{"compound": "Ga vacancy near the interface of Si₃N₄ on the polar faces of Al₀.₂₅Ga₀.₇₅N", "system": "interface 1, metal-polar (0001) surface of Al₀.₂₅Ga₀.₇₅N adjoining Si₃N₄: site 5.8 Å within Al₀.₂₅Ga₀.₇₅N, bonded to 4 N", "method": "HSE06", "remark": "one site in one model; this method missed its lab check", "Fermi contact coupling of 14N at the atom carrying the most spin, charge state 0 [MHz]": 12.2}
{"compound": "defect complex of N_O and H near the interface of amorphous Al₂O₃ on amorphous In₃GaZn₂O₈", "system": "6.9 Å deep in a-In₃GaZn₂O₈, measured from interface 1", "method": "HSE06", "remark": "one site in one model; its depth differs with its charge; this method missed its lab check", "Fermi contact coupling of 14N at the atom carrying the most spin, charge state +5 [MHz]": 51.5}
{"compound": "defect complex of N_O and H near the interface of amorphous HfO₂ on amorphous In₃GaZn₂O₈", "system": "0.5 Å deep in a-In₃GaZn₂O₈, measured from interface 1", "method": "HSE06", "remark": "one site in one model; the passivant doesn't stay bonded at the defect; this method missed its lab check", "Fermi contact coupling of 14N at the atom carrying the most spin, charge state +5 [MHz]": 44.0}
{"compound": "substitutional nitrogen (N_O) near the interface in an amorphous Al₂O₃-on-InGaZn₄O₇ stack, both layers amorphous", "system": "2.2 Å from interface 1 in a-InGaZn₄O₇, coordinated by 4 Zn", "method": "HSE06", "remark": "one site in one model; this method missed its lab check", "Fermi contact coupling of 14N at the atom carrying the most spin, charge state +1 [MHz]": 20.4}
{"compound": "substitutional nitrogen (N_O) near the interface in an amorphous HfO₂-on-InGaZn₄O₇ stack, both layers amorphous", "system": "layer: amorphous InGaZn₄O₇, distance from interface 2: 0.8 Å, bonded atoms: 1 Hf + 1 In + 2 Zn", "method": "HSE06", "remark": "one site in one model; this method missed its lab check", "Fermi contact coupling of 14N at the atom carrying the most spin, charge state +2 [MHz]": 40.9}
{"compound": "V_O–N complex near the a-HfO₂/a-InGa₃Zn₂O₈ interface", "system": "1.4 Å deep in a-InGa₃Zn₂O₈, measured from interface 1", "method": "HSE06", "remark": "one site in one model; this method missed its lab check", "Fermi contact coupling of 14N at the atom carrying the most spin, charge state 0 [MHz]": 25.4}